DFT results

GGA-PBEsol predicts that NbP in I4₁md ((001) in-plane biaxial strain of -1%) has a strain-induced change in total energy of 3.533 meV/atom and a ⟨σ∥⟩ (tension positive) of -3.773 GPa.

GGA-PBE gives Fe3Co3Cd2C2 in P4mm a DOS within ~0.2 eV of EF of 0.852 states/eV per atom, a spin polarization around the Fermi energy of -55.10 % and a max. atomic spin moment ms of 1.541 μB.